Calculated properties

Compound	Symmetry	System	Method	Remark	Result	measured
In$_{3}$GaN$_{4}$ (indium gallium nitride)	P$\bar{4}$3m, No. 215	-	PBE	-	energy of mixing from GaN and InN in the F-43m structure 30.89 meV/atom	-
MgZnO2	Pm	N substituting for O (site 6 of 8), 6.25% N	PBE	-	net spin moment of the cell 0.998 μB	-
In$_{3}$P$_{2}$Sb	I$\bar{4}$m2, No. 119	(1 0 0) face, 8.8 Å thick film	HSEsol	-	ionization energy 5.16 eV	-
Cd$_{2}$HgTe$_{3}$ (cadmium mercury telluride)	I$\bar{4}$m2, No. 119	-	HSE06@PBE	-	calculated widest gap near the Fermi level 0.977 eV; calculated gap between filled and empty levels 0.977 eV	-
zinc-blende AlSb	-	(1 1 0) face, 10.8 Å thick film	r2SCAN	doubtful: it includes the strain energy of another functional's geometry	surface energy 0.66 J/m2	-
Ti$_{5}$VN$_{6}$ (titanium vanadium nitride)	C2/m, No. 12	(1 0 0) face, 18.8 Å thick film	PBEsol	-	work function 3.04 eV	-
Cu$_{3}$Si (copper silicide)	-	(100) film, thickness ~7 Å, Zn replacing the outermost Cu atoms	PBEsol	-	work function 4.60 eV	-
HgK₄P₂	R3̄m, rhombohedral	Rb-on-K substitution (10-fold site), 1 in 16	LAK	doubtful: it includes the strain energy of another functional's geometry	substitution energy 0.07 eV	-
CdO	P42/mnm	neutral O interstitial, 32-atom cell	r2SCAN	-	largest shift of a host atom 0.853 Å	-
ZrO2	P42/nmc	(100) surface, 7.2 Å film	PBE	-	electron affinity 2.37 eV	ZrO2 (phase not stated): electron affinity = 2.4 eV
Cd$_{4}$SSe$_{3}$	Cm, No. 8	(0 1 0) face, 4.3 Å thick film	PBE	-	mean distance to the nearest neighbour 2.546 Å; distance between the film's outermost nuclei 2.793 Å; shortest distance between two atoms 2.482 Å	-
rock-salt CdTe	Fm-3m	(110) surface, 12.9 Å film	LDA	doubtful: it includes the strain energy of another functional's geometry	surface energy 0.50 J/m2	-